{"compound": "hafnium dioxide", "space_group": "Pca21, orthorhombic", "method": "LAK", "remark": "doubtful: it includes the strain energy of another functional's geometry", "E_f [eV per atom]": -3.92, "measured": "HfO2 (phase not stated): formation enthalpy = -271 kcal/mol (298 K)"}